First-principles data

Q: What does rVV10 give for FrK2NbO4 (I-42m) (+3% shear strain between [110] and [001])?
A: The computed band gap is 3.3 eV.

Q: What does HSEsol give for Ni7SnAl4 (P-3m1)?
A: The computed band gap is 0.0 eV.

Q: What does optB86b-vdW+U+SOC give for SmFe2C2 (I4/mmm) (+3% biaxial strain in the (100) plane)?
A: The computed band gap is 0.0 eV.

Task: estimate the DFT (PBEsol) result for MgZn6S6Se (R3m).
Answer: computed band gap 1.6 eV

Q: What does BLYP give for WCo3Si4 (R3)?
A: The computed band gap is 0.0 eV.

Q: What does r2SCAN+SOC give for K2NbRuO6 (Fm-3m)?
A: The computed band gap is 0.0 eV.

Q: What does hybrid DFT (HSE06) give for AuSbO2 (P63/mmc) (remark: doubtful)?
A: The computed band gap is 0.6 eV.

Q: What does WC give for In2B3NSb4 (R3m)?
A: The computed band gap is 0.0 eV.

Task: estimate the hybrid DFT (HSE06) result for Na3Mn2BiO6 (C2/m) (at 5 GPa).
Answer: computed band gap 2.3 eV

Q: What does mBEEF give for Ta2Rh2In (I4/mmm)?
A: The computed band gap is 0.0 eV.

Task: estimate the DFT (r2SCAN) result for ZrTiS4 (C2/m).
Answer: computed band gap 0.6 eV

Q: What does M08-SO give for K6GaBAs4 (C2)?
A: The computed band gap is 2.7 eV.